First-principles data

r2SCAN+U run on MgMnO(PO4) [Cc], at 300 K finished: frequency below which heat is carried (50%) = 80 cm-1, frequency below which heat is carried (90%) = 240 cm-1
r2SCAN+U run on triclinic VSnMg2O6 [P1], 300 K finished: lattice thermal conductivity (a) = 9.8 W/(m K), lattice thermal conductivity (b) = 10 W/(m K), lattice thermal conductivity (c) = 9.8 W/(m K)